Simulation summary

crystal  space group  case  functional  bulk modulus K [GPa]  experiment
CsHg2GaTe4  I222  constrained to the CsHg2InTe4 lattice  DFT (r2SCAN)  9  -
YGeSi  Cmcm  -  MACE-MPA-0 (machine-learned potential)  72  -
GeO2  Pa-3  -  DFT (LDA)  255  GeO2 (rutile type, P42/mnm): bulk modulus = 250 GPa
La2PbHfO6  R3  -  SevenNet-0 (machine-learned potential)  90  -
HfPd9Sn2  P4/mmm  -  hybrid DFT (HSE06)  170  -
CaMgPF  P4/nmm  -  r2SCAN+rVV10  63  -
YZnIn2  P4/nmm  -  PET-OMAD-S (machine-learned potential)  58  -
SrLi4Ge3  P4/mmm  -  hybrid DFT (HSE06)  30  -